Ag→Al substitution (Ag in place of Al) at the Σ3 (111)[1-10] symmetric tilt GB in CsCl-structure IrAl (substituting on the most open Al site, one solute atom per 0.62 nm²) was studied in r²SCAN (remark: not checked against measurements), where its solute binding energy relative to a substitutional site in bulk IrAl, negative if bound equals -0.52 eV.

A free-standing (0001) slab, 2.99 nm thick, of trigonal intermetallic Cu2Al3 [P-3m1] (30 atomic layers, both faces Al-terminated and cut 0.95 Å above the next Cu layer, 300 K, current along [1-100]) was studied in RPBE on rescaled r2SCAN geometries (remark: not checked against measurements; run without spin, though it may be magnetic), where its ballistic conductance per width G/W at -0.2 eV relative to the Fermi level equals 21.5 G₀/nm, its ballistic conductance per width G/W at -0.1 eV relative to the Fermi level equals 22.4 G₀/nm, its ballistic conductance per width G/W at +0.1 eV relative to the Fermi level equals 22.6 G₀/nm and its ballistic conductance per width G/W at +0.2 eV relative to the Fermi level equals 21.0 G₀/nm.

Within HSE, H_i close to the Si(110)–SiO2 boundary (4.4 Å into the amorphous SiO2 from interface 1, bonded to 1 O at charge +1, bonded to 1 Si at charge -1) (remark: one site in one model; one charge is only metastable; its rebonding leaves an atom further out short of a bond; this method missed its lab check) is found to have a 0/-1 trap level above the silicon valence band edge of -0.43 eV, a separation of the Si conduction-band bottom from the 0/-1 charge-state transition level, E_CBM − ε of 1.56 eV, a trap energy ET − EV for the 0/-1 transition, with respect to the a-SiO2 valence band of 3.11 eV and a CTL (0/-1) depth below the a-SiO2 CBM of 4.36 eV.

Within r2SCAN+rVV10, the band of the antisymmetric Mo-N stretch of N bonded to C and three Mo (the higher in wavenumber of 2 such; one mode per cell) at the reacting site after the step NMe2* → NMe* + CH3* (earlier: NMe2 is adsorbed alone) on clean Mo(110) (1.1 nm² cell) (remark: the product may have lower forms) is found to have a mean length of the bonds involved in the stretch of 2.095 Å and a bond-parallel Cartesian force constant k∥ between the two bonded atoms of 7.1 eV/Å².

A surface Ga atom (bonded to 3 N, and to Co of the adsorbate; 0.1 Å above the adsorbate-free surface's top heavy atom) beside intact adsorbed CoCp(CO)2 on bare, unpassivated (10-10) GaN (coverage 1.01 per nm²) was studied in HSE06 ΔSCF on r2SCAN+rVV10 geometries (remark: its lab check passed, but had no case like this; its calibration, in a metal, may not carry over), where its Ga 2p3/2 BE (vs. E_vac of the adsorbate-free surface, one-point calibration to experiment) equals 1122.05 eV.

one C guest atom on suspended monolayer graphene with a V2 vacancy in which the 4 rim carbons are replaced by N was studied in RPBE-D3(0) on r2SCAN+rVV10 geometries (remark: barely checked against measurements), where its adsorption energy E_ads at the most favourable site (referenced to the free atom, positive means bound) equals 5.18 eV and its deepest-site energy referenced to an adatom on the defect-free sheet equals -4.05 eV.

Within r²SCAN, a Ga atom (bonded to 5 O at 1.91 to 1.99 Å) in amorphous In-Ga-Zn oxide (In:Ga:Zn = 1:4:1) (defect-free, quenched sample 7) (remark: such values missed their lab check; a learned potential made the glass) is found to have a ⁷¹Ga C_Q of 16.7 MHz and a η (EFG) of 0.52.

a polar Pca2_1 HfO2(001) slab between the (110) faces of two tungsten electrodes shorted together (8 cation planes thick, bcc W strained to fit the film, abrupt single-domain model, polarization counted from cubic fluorite, with 1 O added for each outermost cation at its top interface, polarized toward the top interface) was studied in LDA on r2SCAN+rVV10 geometries (remark: not checked against measurements), where its normal component of the electric field within the film (negative if directed against the polarisation) equals 0.2 MV/cm.

Within r²SCAN, substitutional Ti on the Cu site in amorphous Cu50Zr50 (mean over sites) (remark: a learned potential made the glass) is found to have a magnetic moment of the titanium atom, m(Ti) of 0.2 μB and a d_min(Ti–X), X = any neighbouring atom of 2.50 Å.

breakdown of OCCHCO already adsorbed on rhodium (100) into CHCO* and CO* was studied in optB88-vdW//rev-vdW-DF2 (remark: the same calculation in rev-vdW-DF2 missed its lab check), where its transition-state energy relative to the adsorbed reactant equals 0.26 eV.

A vanadium interstitial defect in zincblende Si0.5Ge0.5 [F-43m] (an ordered alloy, charge 0, spin 1/2, about C3v symmetry, nucleus: Si with 4 Ge at 2.40 Å, 8.21 Å from the atom with the most spin, mean of 6 alike) was studied in DD-PBE0 on HSE06 geometries (remark: the ground state is unsure; the isotropic part lacks core polarization), where its ²⁹Si isotropic hyperfine coupling constant equals 3.65 MHz and its ²⁹Si anisotropic hyperfine parameter b (with A∥ = a + 2b) equals 0.10 MHz.

An O atom (bonded to 3 Ga; 3.73 Å from the defect) at interstitial H (charge -1; as a hydroxyl; nearest metals Zn at 2.2 Å, Ga at 2.6 Å, Ga at 2.7 Å, Ga at 2.8 Å and Ga at 2.9 Å) in amorphous Ga-Zn oxide (Ga:Zn = 5:1) was studied in r²SCAN (remark: such values missed their lab check; a learned potential made the glass; metals trap two of the electrons; includes a lasting rearrangement of the glass), where its ¹⁷O NMR quadrupolar coupling parameter C_Q equals 6.10 MHz and its η (EFG) equals 0.31.

Nb at the Ru(0001)/Si-terminated 3C-SiC(111) coincidence interface (one solute atom per 0.76 nm², matched at 4:3 surface cells, rotated by 30°, SiC strained by 1.4% and 1.4%) was studied in GGA-PBEsol (remark: not checked against measurements; an idealized interface, with no sites tried inside the SiC), where its min E_seg vs. substitutional solute in bulk Ru (E_seg < 0: segregation favored) equals -1.02 eV.

Within optB86b-vdW on r2SCAN geometries, La impurity in tetragonal dititanium nitride [P42/mnm] (rich limits set by the pure elements or spontaneous vacancies, ignoring other compounds) (remark: the same calculation in r2SCAN missed its lab check; this route is in doubt) is found to have a Q (V_Ti mechanism, equilibrium, Ti-rich, from the most stable site) of 5.49 eV and an activation energy for Ti-vacancy-mediated diffusion at equilibrium under N-rich conditions, referenced to the most stable site of 3.31 eV.

antipolar orthorhombic (Pbca) HfO2 doped with 12.5 cat.% Ti (clamped to the polar phase's (111) plane at 0% biaxial strain, in its own lowest orientation, one quasi-random Hf28Ti4O64 cell) was studied in HSE06 on r2SCAN+rVV10 geometries (remark: not checked against measurements), where its HOMO energy relative to the polar Pca2_1 film, anion-aligned equals -0.10 eV and its CBO with respect to the polar Pca21 film, aligned at the anions equals -0.10 eV.

The point defect Sb(Mg) in tetragonal ordered Mg0.5Zn0.5Se [P-4m2] (an ordered alloy) was studied in HSE, where its lower limit of the stable charge states equals -1 e.